Computed values

compound & symmetry & method & phonon energy below which half of the resistivity at 77 K lies [meV] \\
\hline
NdNiP & P6$_{3}$/mmc & r2SCAN meta-GGA & 14 \\
TiNb3Ir4 & P4/mmm & PBEsol with spin–orbit coupling & 8.3 \\